the Mg-Sc-Zr compound MgScZr [I4mm] was studied in PBEsol, where its formation energy equals -0.04 eV per atom.
NbGeC2 [P3m1] was studied in vdW-DF-cx (remark: doubtful: it includes the strain energy of another functional's geometry), where its formation energy equals 0.33 eV per atom.
Ga6PAs2Sb3 [P1] was studied in r²SCAN+rVV10 (remark: doubtful: it includes the strain energy of another functional's geometry), where its formation energy equals -0.28 eV per atom.
Within rev-vdW-DF2, Hf3SSe3Te2 [P3m1] is found to have a formation energy of -1.22 eV per atom.
Ba2Mg4Cu2ZnCd [P4mm] was studied in r²SCAN+rVV10, where its formation energy equals -0.08 eV per atom.
silver tungsten bromide (Ag2WBr6) [R-3] was studied in PET-OMat-S (machine-learned potential) (remark: doubtful: it includes the strain energy of another functional's geometry), where its formation energy equals -0.49 eV per atom.
Within r²SCAN, In4SiO8 [C2/m] is found to have a formation energy of -1.92 eV per atom.
rubidium sodium ruthenium fluoride (RbNaRuF6) [P312] was studied in r²SCAN, where its formation energy equals -2.52 eV per atom.